DFT results

BeTe (P3̄m1, no. 164); rev-vdW-DF2 (remark: doubtful: two programs disagree under rev-vdW-DF2); lattice thermal conductivity κ_L along c at room temperature 2.126 W/(m·K)
Hf2TiN2 (R-3m); r²SCAN+rVV10; mean density of states in a window of roughly ±0.2 eV centred on E_F 0.396 states/eV per atom
LaY₃Ni₄ (Cm, no. 8); HSEsol; volume 19.9 Å3/atom
Cs₂Li₄BiSb (Pmm2, no. 25); SevenNet-0 (machine-learned potential); bulk modulus B 12 GPa